PBEsol gives Ti5Ge3 (P6_3/mcm, #193) (-2% [1-100] uniaxial strain) a N(E) within ~0.4 eV of EF of 0.734 states/eV per atom, a strain energy of 4.372 meV per atom and a uniaxial stress (tension positive) of -4.501 GPa.